Compound, Space group, Theory, Result
Y2Zn16In, R3m, DFT-r2SCAN, 5p-projected electron count per In site in the occupied bands 3.6; centroid of the occupied In 5p PDOS (E_F = 0) -3.78 eV
olivine Yb2ZnS4, -, DFT-r2SCAN, 5d-projected electron count per Yb site in the occupied bands 1.9; 4f-projected electron count per Yb site in the occupied bands 13.3; centroid of the occupied Yb 4f PDOS (E_F = 0) -1.63 eV; 3d-projected electron count per Zn site in the occupied bands 10; centroid of the occupied Zn 3d PDOS (E_F = 0) -5.99 eV; 3p-projected electron count per S site in the occupied bands 4.8
CeAuBr6, C2/m, r2SCAN+rVV10, 5d-projected electron count per Ce site in the occupied bands 2.0; 4f-projected electron count per Ce site in the occupied bands 1.0; occupied Ce 4f band centre relative to the VBM -1.46 eV; 5d-projected electron count per Au site in the occupied bands 9.4; occupied Au 5d band centre relative to the VBM -3.93 eV; 4p-projected electron count per Br site in the occupied bands 5.2
Ca2Rh4AgSb3, P-4m2, DFT-r2SCAN, 5p-projected electron count per Sb site in the occupied bands 3.6; centroid of the occupied Sb 5p PDOS (E_F = 0) -3.91 eV